Computed values

| compound | space group | theory | calculated band gap E<sub>g</sub> [eV] | measured |
|---|---|---|---|---|
| Bi<sub>2</sub>O<sub>2</sub>Se<sub>3</sub>Sr<sub>2</sub> | C2/m | HSE06 | 1.7 | - |
| AgC12As4N12F31 | P1 | HSE06+D3 | 3.9 | - |
| SiC | Cmc21 | DD-RSH-CAM | 3.8 | SiC (6H, P63mc): band gap = 3.0 eV (298 K) |
| manganese zirconium selenide MnZr<sub>3</sub>Se<sub>7</sub> | P-3 | HSE06 | 1.2 | - |
| CoLa<sub>3</sub>O<sub>12</sub>SrTi<sub>3</sub> | P1 | r²SCAN | 0.0 | - |
| magnesium sulfide MgS | P4/m | r²SCANh | 2.5 | - |
| x-Ca<sub>2</sub>O<sub>4</sub>Si | - | r²SCAN | 5.1 | - |
| As<sub>4</sub>S<sub>7</sub>W<sub>2</sub> | R3 | HSE06 | 2.0 | - |
| Cs2AgYCl6 | Fm-3m | HSE06 | 5.4 | - |
| Rb6Cr2Se7 | C2 | HSE06 | 1.2 | - |
| AlBaLaO<sub>5</sub>Sr | Pbcm | HSE06 | 5.4 | - |
| PtV5F24 | P-1 | HSE06 | 3.1 | - |
| Br<sub>6</sub>Ga<sub>3</sub>Sb | P2<sub>1</sub> | HSE06 | 3.3 | - |
| C<sub>8</sub>Nb<sub>2</sub>Si<sub>2</sub>Ti<sub>7</sub> | P-3m1 | r²SCAN | 0.0 | - |
| potassium mercury selenide K<sub>2</sub>HgSe | Fm-3m | r²SCANh | 2.7 | - |
| silver copper tantalum oxide AgCuTa<sub>2</sub>O<sub>6</sub> | C2/m | HSE06 | 3.5 | - |
| platinum gallium antimonide Pt<sub>3</sub>GaSb | P4/nmm | r²SCAN | 0.0 | - |
| barium lanthanum aluminum oxide BaLa<sub>3</sub>Al<sub>4</sub>O<sub>12</sub> | Im-3m | r²SCAN | 0.0 | - |
| As<sub>4</sub>CdMgSi<sub>2</sub> | I-4 | G0W0 with spin-orbit coupling | 2.0 | - |
| Ag<sub>2</sub>CdS<sub>2</sub>Se<sub>2</sub>Sn | Pc | HSE06 | 1.3 | - |
| HgCdZn2Ti9N8 | P3m1 | r²SCAN | 0.0 | - |
| RbAlTiO4 | Pna21 | HSE06 | 6.2 | - |
| F<sub>2</sub>Mg<sub>3</sub>O<sub>4</sub>Si | P-1 | HSE06 | 6.7 | - |
| Sc<sub>4</sub>Ir<sub>3</sub>Cd<sub>2</sub> intermetallic | I4/mmm | r²SCAN | 0.0 | - |